DFT results

When orthorhombic calcium titanium oxide is calculated with r²SCAN+rVV10, the density is 4.09 g/cm³, the energy above competing phases is -40 meV/atom and the cohesive energy is 6.64 eV/atom. In experiments on CaTiO3 (Pnma), the density is 4 g/cm³.
When Cu2Mg11O13 (space group C2/m) is calculated with r2SCAN, the density is 4.13 g/cm³ and the cohesive energy is 5.06 eV/atom.
When HfTiSi (space group I4/mmm, tetragonal) (spin-paired calculation) is calculated with r2SCAN, the density is 8.25 g/cm³, the cohesive energy is 6.00 eV/atom and the states at Fermi level is 0.873 per eV per atom.
When Bi5Ru2O12 (space group C2/m, monoclinic) is calculated with r2SCAN, the density is 8.73 g/cm³, the energy above competing phases is 22 meV/atom and the cohesive energy is 4.29 eV/atom.